First-principles data

Task: estimate the GFN1-xTB (tight binding) result for the neutral V_Te defect (site 1 of 2) in Pt5S2Se6Te2 (#8) (supercell of 30 atoms).
Answer: electronic DOS in a window of about ±0.4 eV centered on the Fermi energy 0.376 states/eV per atom